Calculations on InBP2 (space group P3m1) with revPBE yield a density of states within about 0.2 eV of the Fermi energy of 0.080 states/eV per atom. Calculations on SiGe (space group P3m1) (under biaxial strain of +0.8% in the (0001) plane) with GFN1-xTB (tight binding) yield a theoretical VBM–CBM gap of 0.3 eV. When Si0.5Ge0.5 (alloy, amorphous) is measured, the optical gap is 1.45 eV (film, hydrogenated a-Si,Ge:H, about 50 at.% Ge, glow discharge, Tauc plot). Calculations on Sr2NbTiO6 (space group I4/m) with PBEsol yield a cell volume per atom of 12 Å³/atom. Calculations on In2PAs (space group Pmn21) with PBE+D3(BJ) (remark: without LO-TO splitting) yield an ω_max(Γ) of 316 1/cm. Calculations on Al4PAs3 (space group Amm2) with PBEsol yield a harmonic average of the effective mass of holes over crystal directions of 0.256 mₑ, a shear modulus (VRH average) of 40.97 GPa and a VRH Young's modulus of 104.2 GPa. With rev-vdW-DF2, we obtain for TiMoS4 (space group P-6m2) (at 6 GPa) a unit-cell parameter a of 3.184 Å, a lattice parameter c of 11.42 Å, a density of 4.505 g/cm³ and a mean distance to the closest neighbouring atom of 2.395 Å. Calculations on MgZn3O4 (space group P-4m2) (+4.5% uniaxial strain parallel to [110]) with rigid-ion Morse (force field) yield a strain energy per atom of 3.676 meV atom⁻¹ and a longitudinal stress in uniaxial tension (+) or compression (−) of 2.520 GPa. Calculations on PbSiC2 (space group P3m1) with PBE0 yield a theoretical minimum direct energy gap of 1.923 eV. Calculations on copper(II) selenide (space group P42/mmc) with PBE yield an E_form of -0.1 eV atom⁻¹. Experiment gives CuSe (P63/mmc) a formation enthalpy of -39.5 kJ/mol (298 K). Calculations on tungsten trioxide (space group P-421m) with PBEsol yield a theoretical VBM–CBM gap of 1.1 eV. When WO3 (phase not stated) is measured, the band gap is 2.7 eV (indirect, approximate). With LAK, we obtain for SnSi3C2Ge2 (space group Cm) (remark: doubtful: it includes the strain energy of another functional's geometry) an E_form of 0.5 eV atom⁻¹. With HSE06@PBE, we obtain for WMoS3Se (space group P3m1) a theoretical VBM–CBM gap of 1.1 eV. With PBE, we obtain for Ge3Hf3N8 (space group P-6) (under biaxial strain of -3% in the (0001) plane) a conduction-band effective mass of 0.31 mₑ. With rVV10, we obtain for Sn2BiTaO6 (space group Pmm2) an E_form of -1.8 eV atom⁻¹. With PET-MAD-S 1.6+D3(BJ) (machine-learned potential), we obtain for rocksalt zinc oxide (under biaxial strain of +1% in the (001) plane) a lowest Γ-point phonon frequency excluding acoustic modes (imaginary reported as negative) of 234.6 1/cm. Calculations on AuScO2 (space group R-3m) with PBEsol yield a cell volume per atom of 14 Å³/atom.